First-principles data

According to HSE06 + spin-orbit coupling, p-type carriers in hexagonal Li2O2 [P-6m2] has a Seebeck coefficient at 300 K and a carrier concentration of 1e+18 cm⁻³ of 673 μV/K, a Seebeck coefficient at 300 K and a carrier concentration of 1e+19 cm⁻³ of 476 μV/K, a Seebeck coefficient at 300 K and a carrier concentration of 1e+20 cm⁻³ of 284 μV/K and a Seebeck coefficient at 300 K and a carrier concentration of 1e+21 cm⁻³ of 117 μV/K.